{"compound": "B1 PbS(0 0 1) surface", "system": "8.9 Å film", "method": "GGA-PBE", "remark": "doubtful: it includes the strain energy of another functional's geometry", "E_surf [J m⁻²]": 0.24}
{"compound": "ordered Hf0.5Zr0.5O2(1 0 0) surface", "space_group": "#59", "system": "7.2 Å film", "method": "r2SCAN+D3(BJ)", "E_surf [J m⁻²]": 1.46}